Computed values

DFT (PBE) predicts that a neutral O vacancy defect in SiO2 [I4/mcm] (Si-rich limit, 24-atom supercell) (remark: doubtful: it includes the strain energy of another functional's geometry) has a defect formation energy of 1.72 eV.